First-principles data

r²SCAN gives Pt₂FeSc in P4/mmm an average net Bader charge per Sc atom of 1.66 e, an average net Bader charge per Fe atom of 0.51 e and an average net Bader charge per Pt atom of -1.08 e.
r²SCAN gives Sn₃AgPt₄Sr₂ in P4̄m2 an average net Bader charge per Sr atom of 1.46 e, an average net Bader charge per Pt atom of -1.13 e, an average net Bader charge per Ag atom of -0.05 e and an average net Bader charge per Sn atom of 0.55 e.